| Formula | System | Functional | Remark | Result |
|---|---|---|---|---|
| a free-standing (111) film of 5 cation layers cut from polar orthorhombic (Pca21) Hf0.5Zr0.5O2 | polar axis c, Hf and Zr in alternate planes, at +3% biaxial strain, bare | one-shot HSE06 on r2SCAN+rVV10 orbitals and geometries | this method missed its lab check; the k-mesh can miss a band edge | bulk-referenced ionization potential of the positively polarized surface 7.55 eV; bulk-based ionization potential (IP) of the negative polar face 8.07 eV |
| T-phase (P42/nmc) ZrO₂ (100) film with 8 layers of metal ions and vacuum on both sides | indexing cell 3.6 Å × 3.6 Å × 5.2 Å, H₂O uptake of 5 per 37 Å² per side | one-shot HSE06 on r2SCAN+rVV10 orbitals and geometries | not checked against measurements; some molecules are loosely bound and turn easily; sensitive to the arrangement of H; the k-mesh can miss a band edge | VBM depth below the mean vacuum level of the two faces 6.79 eV; EA (average of both surfaces) 0.93 eV; calculated electronic band gap (counting any surface states) 5.9 eV |
| polar o-HfO₂ (110) (bulk Pmn2_1, free-standing slab, 5 cation layers) | indexing cell 3.4 Å × 5.1 Å × 3.8 Å, HF uptake of 1 per 47 Å² per side | r2SCAN+rVV10 | not checked against measurements; sensitive to the arrangement of H; the k-mesh can miss a band edge | VBM depth below the mean vacuum level of the two faces 7.55 eV; EA (average of both surfaces) 3.17 eV; calculated electronic band gap (counting any surface states) 4.4 eV |